Simulation summary

Task: estimate the r2SCAN+rVV10 result for a 2D sheet of Hf1 Se4 Ti1 [No. 12] (1L).
Answer: electron affinity 5.40 eV

Q: What does HSE12s give for the (010) surface of In2GaP2Sb [Cm] (4.2 Å film)?
A: The electron affinity is 3.43 eV.

Q: What does PBEsol give for the (110) facet of Ag1 C2 Na1 [No. 123] (10.5 Å thick film)?
A: The electron affinity is 3.85 eV.

Q: What does r2SCAN give for the (110) facet of Ge1 N2 Zn1 [No. 122] (9.6 Å thick film)?
A: The electron affinity is 4.30 eV.